Simulation summary

compound; system; functional; remark; energy of the solute at its most stable segregation site minus that on a substitutional site in bulk RuAl [eV]
Mn substituting for Al at the Σ3 (111)[1-10] symmetric tilt grain boundary in CsCl-type RuAl; one solute atom per 0.62 nm²; RPBE; not checked against measurements; 0.04